Computed values

r2SCAN+SOC predicts that Mg₂LaZn₂Sn₂ in R-3m has a density of states within about 0.2 eV of the Fermi level of 0.275 states/eV per atom. OFR2 gives the (110) surface of Rh₄Cu in I4/m (d_slab = 12.6 Å) a density of states within about 0.2 eV of the Fermi level of 1.359 states/eV per atom. DFT-HSE06 gives the (001) surface of Ti5CN4 in I4/mmm (10.6 Å film) a density of states within about 0.2 eV of the Fermi level of 0.393 states/eV per atom. rMS-RPBEl predicts that Y₂PdGe in Amm2 has a density of states within about 0.2 eV of the Fermi level of 0.525 states/eV per atom and a mean Fermi velocity of 3.456 10⁵ m/s. HSE03 gives the (111) surface of Cs2WBr6 in Fm-3m (12.2 Å film) (remark: doubtful: the cells may be in different spin or electronic states, so their differences needn't come from the stated change) a density of states within about 0.2 eV of the Fermi level of 1.039 states/eV per atom. vdW-DF2 predicts that Ta₄CN₃ in P-6m2 has a density of states within about 0.2 eV of the Fermi level of 0.351 states/eV per atom. DFT-HSE06 gives the (0001) surface of V₂Mo₂Al₃ in R-3m (d_slab = 6.1 Å) a density of states within about 0.2 eV of the Fermi level of 0.525 states/eV per atom. DFT-PBEsol predicts that CoNi in C2/m has a density of states within about 0.2 eV of the Fermi level of 1.068 states/eV per atom, a mean Fermi velocity of 2.779 10⁵ m/s, a spin polarisation near the Fermi level of -71.53 % and a largest spin moment on one atom of 1.641 μB. In the lab, CoNi (Fm-3m) shows an ordered moment of 1.8 μB (for Co, neutron diffraction). DFT-PBEsol predicts that the (101) surface of Zr₅MoRh₄ in P4/mmm (d_slab = 12.9 Å) has a density of states within about 0.2 eV of the Fermi level of 0.969 states/eV per atom. DFT-HSE06 predicts that YZrZn₂ in P4/mmm has a density of states within about 0.2 eV of the Fermi level of 0.580 states/eV per atom and a mean Fermi velocity of 3.317 10⁵ m/s. DFT (LDA) gives the (110) surface of full-Heusler ZrNi₂Sn (d_slab = 11.0 Å) a density of states within about 0.2 eV of the Fermi level of 0.785 states/eV per atom. DFT-r2SCAN gives the (10-10) surface of VIrGa in P-62m (d_slab = 6.2 Å) (remark: doubtful: the cells may be in different spin or electronic states, so their differences needn't come from the stated change) a density of states within about 0.2 eV of the Fermi level of 0.616 states/eV per atom.